DFT results

compound & space group & functional & magnitude of the Nb quadrupole coupling constant [MHz] & maximum niobium nuclear quadrupole resonance (NQR) frequency [MHz] & main component V$_{zz}$ of the EFG tensor at As [×10²¹ V/m²] & quadrupole asymmetry parameter for arsenic & magnitude of the As quadrupole coupling constant [MHz] & maximum arsenic nuclear quadrupole resonance (NQR) frequency [MHz] \\
\hline
HfNbAs & Pnma, No. 62 & r2SCAN & 41.3 & 6.79 & 5.91 & 0.02 & 44.5 & 22.2 \\